Simulation summary

We ran LAK on r2SCAN geometries on an O atom (bonded to 1 Ga and 2 Zn at 1.85 to 1.93 Å) in non-crystalline InGaZnO4 formed by cooling at 3 kelvin per picosecond (pristine structure from quench run 2) (remark: such values missed their lab check; a learned potential made the glass) and found that its nuclear quadrupole coupling constant C_Q of ¹⁷O is 3.66 MHz.